DFT results

CH$_3$CCH$_2$ adspecies on the Al termination of CuAl$_2$(001) (theta phase) by rev-vdW-DF2 → Bader net charge Q$_{ads}$ -1.98 e, work function shift on adsorption at 1 adsorbate per 1.46 nm² 0.05 eV, highest harmonic wavenumber of the adsorbate 2935 1/cm
aqueous conversion of [Zr(OH)(H2O)6]³⁺ (pentagonal bipyramidal, singlet) to [Zr(OH)(H2O)7]³⁺ (dodecahedral, singlet), water in the balanced reaction taken as liquid by LC-ωPBE-D3(BJ)/SMD//B3LYP-D4 with no outer waters (remark: not checked against measurements) → ΔG° at 25 °C 0.6 kJ mol⁻¹
the reaction CHCHCHCHCHO* → CHCHCHCHCO* + H* on Co(0001) by r2SCAN+rVV10//rev-vdW-DF2 (remark: not checked against measurements) → ΔE$_{rxn}$ (species adsorbed separately) 0.05 eV
an adlayer of Me-amd on Al/Rh-terminated RhAl(110), 1.77 nm² cell, Me-amd: N,N'-dimethylacetamidinate by RPBE//rev-vdW-DF2 (remark: not checked against measurements; a forced packing, past saturation) → integral formation energy per adsorbate at 4.5 nm⁻² coverage, vs. CH$_4$(g), NH$_3$(g) and H$_2$(g) 6.96 eV
(311) twin boundary in C54 TiSi$_2$, with a the shortest axis and c the longest by RPBE (remark: not checked against measurements) → interfacial work of separation 2.32 J m-2
AlHF$_2$(ads) on IrAl(110) with Al/Ir termination by RPBE//rev-vdW-DF2 (remark: the same calculation in rev-vdW-DF2 missed its lab check on binding energies; a bond is so stretched that an adsorbate may be little more than its pieces) → Gibbs adsorption energy within the harmonic approximation at 200 °C and 10 Pa -1.17 eV, Gibbs adsorption energy within the harmonic approximation at 300 °C and 10 Pa -0.91 eV, Gibbs adsorption energy within the harmonic approximation at 400 °C and 10 Pa -0.66 eV
a-Ga-Zn-O (cation ratio Ga:Zn = 1:1), Ga atom (bonded to 4 O at 1.80 to 1.87 Å), pristine structure from quench run 1 by HSE06 on r2SCAN geometries (remark: such values missed their lab check; a learned potential made the glass) → quadrupole interaction constant C_Q of the ⁷¹Ga nucleus 17.2 MHz
bare W(110), surface W atom (bonded to H and 10 W, and to C and Al of the adsorbate; 0.2 Å above the adsorbate-free surface's top heavy atom) beside the adsorbed product of the step AlMe3 → AlMe2* + Me*, coverage 0.88 per nm² by r2SCAN+rVV10 (remark: the product may have lower forms) → r(W-H) 2.19 Å, shortest W-W bond distance 2.75 Å, longest W-W bond distance 3.25 Å, W(surface)-C(adsorbate) bond distance 2.37 Å, W(surface)-Al(adsorbate) bond distance 2.77 Å
the reaction TaCl5* + AlCl2* → TaCl4* + AlCl3* on Al-terminated Al3Ta(110) by rev-vdW-DF2 (remark: this method puts whole depositions too far uphill; the program warned about an electronic state) → ΔE$_{rxn}$ (species adsorbed separately) -1.44 eV
copper in Fm$\bar{3}$m, kink on the close-packed B-type step (triangular microfacet) on the (111) surface, derived from the unreconstructed high-index (17 19 9) face with one kink every 11.4 Å and 7.3 Å wide terraces by LDA on rescaled PBEsol geometries (remark: the same calculation in r2SCAN+rVV10 missed its lab check; not converged with the slab's thickness or the k-mesh) → kink energy 159 meV, inverse linear density of thermal kinks estimated at 25 °C with no kink–kink interaction 62 nm, inverse linear density of thermal kinks estimated at 200 °C with no kink–kink interaction 6.5 nm, inverse linear density of thermal kinks estimated at 400 °C with no kink–kink interaction 2.2 nm
Ca_Ga at the 180° domain wall parallel to (21$\bar{3}$0) in hexagonal wurtzite GaN, IDB* with kinks 2.5 u.c. apart, migration step = shift of the existing kinks, q = -1, A$_{wall}$ = 87 Å² per defect by PBEsol on r2SCAN+rVV10 geometries (remark: not checked against measurements; uncorrected for its images' field, which can attract the wall) → defect–domain-wall binding energy (positive = attractive) 0.190 eV, magnitude of ΔE between the domains on either side of the wall 0.000 eV
Cl on O's site in a stack of amorphous HfO2 between W(110) electrodes with 6.2 more O per nm², 1.6 Å from the electrode's outer plane at interface 1, at a site bonded to 1 Hf + 2 W, 8.8×10¹³ per cm² by HSE06 hybrid DFT (remark: one site in one model; includes a wider rearrangement of the stack; not checked against measurements) → defect formation energy at the electrode Fermi level, referenced to Cl$_2$ and O$_2$ molecules 4.84 eV
Si(100) (2×1) reconstructed surface with every dimer atom capped by one H, reaction Ru(PhEt)(Et-chd) → Ru(PhEt)* + Et-chd (Ru(PhEt)(Et-chd) = (1-ethyl-1,4-cyclohexadiene)(ethylbenzene)ruthenium), surface cell area 1.18 nm² by ωB97M-V//r2SCAN+rVV10 (remark: not checked against measurements; other bonds change too) → ΔE$_{rxn}$ (separated reactants → separated products) -0.77 eV
the transition state of the gas-phase insertion Si(CH3)3(N(CH3)2) + SiH2 → CH3N(CH3)Si(CH3)2SiH2CH3, singlet path by ωB97X-D3(BJ) → absolute value of the imaginary frequency 306 1/cm, Hirshfeld group charge Q of the atoms originating from the first reactant 0.11 e
the gas-phase ion-pair formation e⁻ + PtCl(CO)2 → Pt(CO)2⁺ + Cl⁻ + e⁻ by CCSD(T)//ωB97X-D3(BJ) (remark: not checked against measurements) → thermodynamic threshold energy at 0 K 7.51 eV
gaseous W(O)H⁺, triplet, cation of: hydridooxotungsten by ωB97M-V//ωB97X-D3(BJ) (remark: the singlet is spin-contaminated, so the true gap is probably about twice this) → E$_{el}$(S = 0) − E$_{el}$(S = 1) 0.35 eV
Ca-doped antipolar orthorhombic Pbca HfO$_2$ with 9.38% Ca on the cation sites and 4.69% charge-compensating O vacancies on the O sites, fully relaxed, single Hf$_{29}$Ca$_3$O$_{61}$ SQS by r2SCAN meta-GGA (remark: not checked against measurements) → min(a$_{pc}$, b$_{pc}$, c$_{pc}$) 5.062 Å, length of the middle pseudocubic axis 5.126 Å, length of the longest pseudocubic cell edge 5.201 Å
reaction of MoO$_2$F$_2$ with Si$_2$H$_6$ to form MoO$_2$(SiH$_3$)F and SiH$_3$F in the gas phase by PBE0-D3(BJ)//ωB97X-D3(BJ) (remark: not checked against measurements; a species has a lower, rearranged form) → heat of reaction ΔH at 298 K -7.1 kJ mol⁻¹
Si$_{0.5}$Ge$_{0.5}$(100)(2×1) with one F per dimer atom, etch step (*Si)SiF3 + *Ge-F → *Si + *Ge + SiF4(g) (SiF4 leaving, with a neighbour's F; once the site has reacted with 2 F2), starting bonds around one Si of the site, in Å: r(Si–F) = 1.56, 1.59 and 1.60, r(Si–Si) = 2.34, lateral cell area 1.22 nm² by HSE06-D3(BJ)//r2SCAN+rVV10 (remark: r2SCAN+rVV10 missed its lab check on desorption; one random arrangement of the alloy) → ΔE to the separated products 0.08 eV, reaction energy of the product desorption step 0.36 eV
underdense amorphous InGaZnO$_4$ of density 5.53 g/cm³, O atom (bonded to 2 In and 1 Zn; 2.62 Å from the defect) at an O vacancy (charge +2; the missing O was bonded to 1 In and 2 Ga; nearest metals In at 2.1 Å, Ga at 2.6 Å, Ga at 2.6 Å, In at 3.3 Å and Zn at 3.4 Å) by LAK on r2SCAN geometries (remark: such values missed their lab check; a learned potential made the glass; the sign means little, as η is near 1) → oxygen-17 quadrupolar coupling C_Q 4.10 MHz
monoclinic gallium oxide, Te$_{\mathrm{O}}$, O site with 3 Ga ligands, mean bond length 1.91 Å, net spin moment 0 μB when the charge is +4 and 1 μB when it is +3 by r2SCAN meta-GGA (remark: the same atoms are lower as another defect; a lower electronic state was found; one charge is never the lowest (negative U); such values missed their lab check) → reorganization energy in charge state +4, from the optimized geometry of charge state +3 1.59 eV
gas-phase dissociative electron attachment e⁻ + TiCp2Me → TiCpMe⁻ + Cp by ωB97M-V//ωB97X-D3(BJ) (remark: not checked against measurements; a ground state's spin is unsure) → thermodynamic threshold energy at 0 K 3.77 eV
Ta$_2$O$_5$ glass, reaction Ta-O + H2O → Ta-OH + H-O of one molecule with one Ta-O bond, scission of a representative 2.07 Å bond, with 6 O around the attacked tantalum and 3 Ta around the leaving oxygen, whose other bonds lie 106° and 106° from it by PBE0-D3(BJ) on r2SCAN+rVV10 geometries (remark: a learned potential made the glass) → computed E$_g$(Γ) before the molecule arrives 5.48 eV, computed E$_g$(Γ) of the cell in the reactant complex 5.49 eV
a-In-Ga-O (cation ratio In:Ga = 3:1), O atom (of a hydroxyl; neighbours In at 2.19 Å (which has 6 O), In at 2.29 Å (6 O), In at 2.33 Å (6 O); H at 0.992 Å; 0.99 Å from the defect) at interstitial H (charge +1; as a hydroxyl; nearest metals In at 2.7 Å, In at 2.8 Å, In at 2.8 Å, In at 3.0 Å and In at 3.0 Å), 1 eV broadening applied, energy calibrant: measured ZnO peak by r2SCAN with a full core hole (remark: such values missed their lab check; a learned potential made the glass; includes a lasting rearrangement of the glass) → O K-edge onset energy (σ = 0.25 Mb) 532.73 eV, center of mass of the O K-edge XAS spectrum between 528 and 548 eV 539.27 eV, position of the 1st of 2 absorption peaks at the O K edge 534.6 eV, O K-edge XAS peak position (peak 2 of 2) 538.0 eV
nickel disilicide in Fm$\bar{3}$m, Si$_{\mathrm{Ni}}$ by RPBE (remark: not checked against measurements) → isotropic elastic dipole (positive for lattice expansion) 8.0 eV
B2 RuAl in Pm-3m, Pd on Al's site by r2SCAN meta-GGA (remark: not checked against measurements) → relaxation volume ΔV$_{rel}$ 2.7 Å³, dE_f/dε for biaxial strain in the (001) plane, tension positive -40 meV/%, slope of defect formation energy vs. axial tensile strain, uniaxial stress in the [100] direction -14 meV/%
monoclinic ZrO2 in P21/c, C on O's site next to Mg on Zr's site, charge +2, on the O site with 3 Zr at 2.05 to 2.16 Å by r2SCAN meta-GGA (remark: such values missed their lab check) → initial-state chemical shift of the oxygen 1s binding energy, referenced to the perfect lattice, for the atom with the higher value of 2 distinct kinds lying 3.2 Å from the centre of the defect 0.56 eV, initial-state O 1s core-level binding energy shift relative to the pristine crystal for an atom 3.3 Å from the defect center 0.03 eV, initial-state O 1s core-level binding energy shift relative to pristine bulk for an atom 3.5 Å from the defect center (3rd highest value among 3 inequivalent site types at that distance) 0.29 eV, O 1s BE(defective) − BE(pristine), initial state only, single atom, 2nd highest value of 3 kinds of site at 3.5 Å from the defect centre 0.37 eV, O 1s binding energy shift from the defect-free crystal in the initial-state approximation, for one atom 3.5 Å from the defect centre (highest value of 3 site types at this distance) 0.46 eV, initial-state O 1s core-level binding energy shift relative to the pristine crystal for an atom 4.0 Å from the defect center 0.61 eV
free pair of neutral titanium and silver atoms, most stable electronic state found, E = 0 for the dissociated atoms by scalar-relativistic ωB97M-V (remark: not checked against measurements) → E$_{int}$ at R = 2 Å 1.114 eV, E$_{int}$ at R = 2.2 Å -0.265 eV, E$_{int}$ at R = 2.4 Å -0.897 eV
amorphous multicomponent oxide with In, Ga and Zn cations in a mole ratio of 1:3:2, Ga atom (bonded to 4 O at 1.79 to 1.86 Å) (the lower in coupling of 2 such), pristine structure from quench run 1 by LAK on r2SCAN geometries (remark: such values missed their lab check; a learned potential made the glass) → quadrupole interaction constant C_Q of the ⁷¹Ga nucleus -17.9 MHz
oxygen vacancy near the a-Al$_2$O$_3$/a-In$_3$GaZn$_2$O$_8$ interface, 2.6 Å into the amorphous In3GaZn2O8 from interface 1, total charge +2, reaction: among the atoms of H in the O vacancy + H on a nearby anion, a step that breaks In-H, Zn-H and O-H and forms In-H and O-H by r2SCAN meta-GGA (remark: one path at one site in one model; not checked against measurements) → total-energy change from initial to final state 0.01 eV
the reaction CCHCH(C)O* → CCHCHO* + C* on Ru(0001) by rev-vdW-DF2 (remark: not checked against measurements) → ΔE$_{rxn}$ (species adsorbed separately) -0.73 eV
monoclinic hafnium oxide in P2$_1$/c, Al$_{\mathrm{Hf}}$–F$_{\mathrm{O}}$ pair, charge +1, spin 1/2, on the O site with 3 Hf at a mean 2.08 Å, about C1 symmetry, nucleus: Hf with 7 O at 2.02 to 2.28 Å, 2.12 Å from the atom with the most spin by HSE06 hybrid DFT (remark: a lower, rearranged state exists; the isotropic part lacks core polarization) → A$_{iso}$(¹⁷⁷Hf) -22.4 MHz, axial hyperfine constant b of hafnium-177 with A∥ = a + 2b -0.80 MHz